Calculated properties

## (101)-oriented scheelite-type ScVO4 surface in I41/a, No. 88, outermost layer ScO, subsurface O, from the bulk band edges
HSE06 results
EA: 3.52 eV

## BeBr2 in Ibam, (120) surface, ending in Br over Be2Br2, from the bulk band edges
r²SCAN+rVV10 results
EA: 1.46 eV

## (101)-oriented marcasite-type RuTe2 surface in Pnnm, No. 58, outermost layer Te, subsurface Ru, from the bulk band edges
HSE06 results
EA: 3.79 eV

## (010)-oriented Cd1 Cu1 Ga1 S3 surface in Cm, No. 8, outermost layer Cd1 Cu1 Ga1 S3, subsurface Cd1 Cu1 Ga1 S3, from the bulk band edges
HSE06 results
EA: 4.20 eV

## LaSF in P4/nmm, (100) surface, ending in LaSF over LaSF, from the bulk band edges
HSE06 results
EA: 3.68 eV

## (10-2)-oriented O12 Y4 Zr3 surface in P1, No. 1, outermost layer 3 O, subsurface 2 O, from the bulk band edges
HSE06 results
EA: 1.11 eV

## Sr3Ti2VO9 in C2/m, (100) surface, ending in half a plane of O over SrTi, from the bulk band edges
r²SCAN+U results
EA: 4.69 eV

## Gd2US5 in Pnma, (110) surface, ending in S over 2 S, from the bulk band edges
r2SCAN results
EA: 4.50 eV